Computed values

gamma-GaSe was studied in HSE06+D3, of the electrons alone, at long wavelengths, where its birefringence δ equals 0.272 and its refractive index (RI) equals 2.633. Experimentally, GaSe (phase not stated) has a size of the birefringence of 0.35 (single crystal, approximate) and a refractive index of 3 (at 514 nm).

Within r²SCAN+rVV10, the NaAl6Sb7Te8Cl24(11-2) surface (P1, no. 1) is found to have a surface energy per unit area of 0.17 J m-2.

Within r²SCAN+rVV10, magnesium zirconium oxide (Mg2Zr5O12) (P-1, no. 2) is found to have a density of 5.24 g/cm^3, an energy relative to the most stable decomposition products of 49 meV/atom and a crystal binding energy relative to isolated atoms of 7.15 eV per atom.

calcium nickel germanide (CaNiGe2) (Cmcm, no. 63) was studied in r2SCAN, where its density equals 5.56 g/cm^3, its energy relative to the most stable decomposition products equals -12 meV/atom, its crystal binding energy relative to isolated atoms equals 4.19 eV per atom and its electronic density of states at the Fermi level N(E_F) equals 0.42 per eV per atom.